Computed values

Within r²SCAN, cubic Ni2OTi4 [Fd-3m] is found to have a maximum on-site magnetic moment of 0.46 μB, a μ_0M_s of 0.40 T, a spin polarization ratio at the Fermi energy (absolute value) of 43 % and a magnetic energy difference ΔE = E_other − EFM (lowest-energy other order) of 7 meV per magnetic atom.